Simulation summary

Q: What does r²SCAN give for Y8SiAs4S3 (space group R-3m)?
A: The electrons per atom (filled shells, Y 4d) is 2.0, the electrons per atom (filled shells, Si 3p) is 3.3, the band centre from the Fermi level (filled shells, Si 3p) is -1.84 eV, the electrons per atom (filled shells, As 4s) is 1.5, the band centre from the Fermi level (filled shells, As 4s) is -11.17 eV and the electrons per atom (filled shells, As 4p) is 4.0.